DFT results

formula & symmetry & theory & bulk modulus [GPa] \\
\hline
HfCd2 & Fd-3m, cubic & DFT (PBEsol) & 106 \\
Mn2Fe5 & R-3m, rhombohedral & MEAM (force field) & 161 \\
Pb2GeS2Se & P3m1 & PET-OMAD-S (machine-learned potential) & 51 \\
NbSi5C6 & P3m1 & PET-OMat-S (machine-learned potential) & 199 \\
Ta5Nb2Ru7 & P4/mmm & MACE-MPA-0 (machine-learned potential) & 206 \\
titanium orthosilicate & Cmmm, orthorhombic & PBE+U & 233 \\
Ag5NS4Cl2 & Amm2, orthorhombic & MACE-MPA-0 (machine-learned potential) & 45 \\
SbAlNP & R3m, rhombohedral & DFT-LDA & 86 \\